Computed values

r²SCAN+rVV10 gives Fm-3m Ag(100) on P4/nmm PrOBr(001) (remark: this method failed a lab check: work of separation) a work of interfacial separation of 0.378 J m-2.

r²SCAN+rVV10 predicts that cubic GaN(110) with a trigonal SnS2(0001) overlayer, lattice match 2 has a work of interfacial separation of 0.418 J m-2, a shortest distance across the interface of 2.72 Å and an interface dipole Δ of -0.390 eV.

r²SCAN+rVV10 gives trigonal La2O3(0001) with a hexagonal InN(10-10) overlayer a work of interfacial separation of 1.44 J m-2, a shortest distance across the interface of 2.14 Å and an interface dipole Δ of 0.917 eV.

r²SCAN+rVV10 gives orthorhombic Ag3Sn(021) with an orthorhombic YSi(010) overlayer a work of interfacial separation of 1.80 J m-2, a shortest distance across the interface of 2.57 Å and a contact potential difference (CPD) of -1.95 eV.

r²SCAN+rVV10 predicts that hexagonal Zr3Al3C5(0001) with a hexagonal Ni3N(10-11) overlayer has a work of interfacial separation of 4.12 J m-2, a shortest distance across the interface of 2.01 Å and a contact potential difference (CPD) of 1.68 eV.

r²SCAN+rVV10 gives cubic BN(100) with a cubic BaSnO3(100) overlayer a work of interfacial separation of 2.65 J m-2, a shortest distance across the interface of 1.37 Å and an interface dipole Δ of 0.140 eV.

r²SCAN+rVV10 gives cubic BaSnO3(100) with a rhombohedral KDyS2(10-14) overlayer a work of interfacial separation of 2.10 J m-2, a shortest distance across the interface of 2.43 Å and an interface dipole Δ of 0.351 eV.

r²SCAN+rVV10 gives orthorhombic NbB(001) with a cubic Na(110) overlayer, lattice match 4 a work of interfacial separation of 1.15 J m-2, a shortest distance across the interface of 2.79 Å and a contact potential difference (CPD) of -0.470 eV.

r²SCAN+rVV10 predicts that orthorhombic SnS(100) with a cubic GaP(110) overlayer, lattice match 2 has a work of interfacial separation of 0.310 J m-2, a shortest distance across the interface of 3.05 Å and an interface dipole Δ of 0.235 eV.

r²SCAN+rVV10 gives rhombohedral Cr2O3(0001) with a cubic CdS(111)A overlayer a work of interfacial separation of 0.855 J m-2, a shortest distance across the interface of 2.35 Å and an interface dipole Δ of 0.269 eV.

r²SCAN+rVV10 predicts that Cmce Ba5Sb4(001) on Fm-3m SrSe(100) has a work of interfacial separation of 0.475 J m-2, a shortest distance across the interface of 3.31 Å and an interface dipole Δ of -0.446 eV.

r²SCAN+rVV10 predicts that orthorhombic GeSe(100) with a cubic Al(110) overlayer, lattice match 2 (remark: this method failed a lab check: work of separation) has a work of interfacial separation of 0.782 J m-2.

r²SCAN+rVV10 gives cubic Cu3VSe4(110) with an orthorhombic SrSn(111) overlayer (remark: this method failed a lab check: work of separation) a work of interfacial separation of 1.08 J m-2.

r²SCAN+rVV10 predicts that monoclinic Ba2TiO4(001) with an orthorhombic BiCuS2(001) overlayer has a work of interfacial separation of 0.642 J m-2, a shortest distance across the interface of 1.93 Å and an interface dipole Δ of 1.49 eV.

r²SCAN+rVV10 gives rhombohedral Al2O3(01-12) with a cubic Sc2O3(100) overlayer a work of interfacial separation of 1.64 J m-2, a shortest distance across the interface of 1.72 Å and an interface dipole Δ of -1.18 eV.

r²SCAN+rVV10 predicts that cubic HfB12(110) with an orthorhombic TiSi(110) overlayer has a work of interfacial separation of 3.67 J m-2, a shortest distance across the interface of 2.10 Å and a contact potential difference (CPD) of -0.853 eV.

r²SCAN+rVV10 predicts that P-62m SrAs(10-10) on Pm-3m BaSnO3(100) has a work of interfacial separation of 2.05 J m-2, a shortest distance across the interface of 2.45 Å and an interface dipole Δ of -0.942 eV.

r²SCAN+rVV10 gives orthorhombic LaLuO3(100) with an orthorhombic SrNbO3(100) overlayer (remark: this method failed a lab check: work of separation) a work of interfacial separation of 2.85 J m-2.

r²SCAN+rVV10 gives cubic HgF2(111) with an orthorhombic Ag3PS4(010) overlayer a work of interfacial separation of 0.695 J m-2, a shortest distance across the interface of 2.46 Å and an interface dipole Δ of -0.780 eV.

r²SCAN+rVV10 gives cubic Nb(110) with a hexagonal Mg(0001) overlayer a work of interfacial separation of 2.59 J m-2, a shortest distance across the interface of 2.96 Å and a contact potential difference (CPD) of -0.785 eV.

r²SCAN+rVV10 predicts that cubic AlAs(111)A with a hexagonal Ti2AlC(0001) overlayer (remark: this method failed a lab check: work of separation) has a work of interfacial separation of 2.77 J m-2.

r²SCAN+rVV10 predicts that cubic Cu(110) with a monoclinic Pd5B2(100) overlayer, lattice match 2 has a work of interfacial separation of 3.33 J m-2, a shortest distance across the interface of 2.43 Å and a contact potential difference (CPD) of -0.289 eV.

r²SCAN+rVV10 predicts that tetragonal Pa(101) with a rhombohedral Bi(01-15) overlayer has a work of interfacial separation of 1.58 J m-2, a shortest distance across the interface of 3.15 Å and a contact potential difference (CPD) of 0.509 eV.

r²SCAN+rVV10 predicts that cubic InP(100) with a trigonal MgBe2N2(10-11) overlayer has a work of interfacial separation of 0.683 J m-2, a shortest distance across the interface of 2.36 Å and an interface dipole Δ of -1.05 eV.

r²SCAN+rVV10 predicts that orthorhombic Ta3N5(110) with a hexagonal K3As(10-10) overlayer has a work of interfacial separation of 0.736 J m-2, a shortest distance across the interface of 2.77 Å and an interface dipole Δ of -2.33 eV.

r²SCAN+rVV10 predicts that cubic Li2Te(111) with an orthorhombic BaSi2O5(100) overlayer has a work of interfacial separation of 0.860 J m-2, a shortest distance across the interface of 1.83 Å and an interface dipole Δ of -1.47 eV.

r²SCAN+rVV10 gives orthorhombic YCuS2(100) with a cubic TiN(100) overlayer (remark: this method failed a lab check: work of separation) a work of interfacial separation of 0.685 J m-2.

r²SCAN+rVV10 predicts that Cmcm Zr3AlN(021) on Fm-3m TiN(100) has a work of interfacial separation of 2.71 J m-2, a shortest distance across the interface of 2.05 Å and a contact potential difference (CPD) of 1.24 eV.

r²SCAN+rVV10 gives tetragonal BiOI(001) with a cubic Ti2C(100) overlayer (remark: this method failed a lab check: work of separation) a work of interfacial separation of 0.635 J m-2.

r²SCAN+rVV10 predicts that cubic Cu(100) with a cubic YIr2(100) overlayer has a work of interfacial separation of 3.08 J m-2, a shortest distance across the interface of 2.42 Å and a contact potential difference (CPD) of 0.202 eV.

r²SCAN+rVV10 gives rhombohedral AlF3(10-14) with a cubic YbPd(110) overlayer (remark: this method failed a lab check: work of separation) a work of interfacial separation of 1.46 J m-2.

r²SCAN+rVV10 gives orthorhombic SrCO3(001) with a tetragonal Ta3B2(100) overlayer (remark: this method failed a lab check: work of separation) a work of interfacial separation of 1.28 J m-2.